Simulation summary

Q: What does HSE06 on r2SCAN geometries give for an extra Co atom in amorphous CaMgSi2O6 (charge -1, Fermi level at mid-gap, mean over cells' lowest sites) (remark: not checked against measurements; a learned potential made the glass)?
A: The solution energy with a gas-phase Co atom as reference is 0.66 eV.

Task: estimate the PBEsol on r2SCAN geometries result for an extra Ru atom in organosilicate glass (SiCOH) with two methyl groups to three Si (charge -1, Fermi level at mid-gap, mean over cells' lowest sites) (remark: not checked against measurements; the glass is a bond-switching model).
Answer: E_sol (ref. bulk Ru) 6.11 eV and solution energy with a gas-phase Ru atom as reference -1.66 eV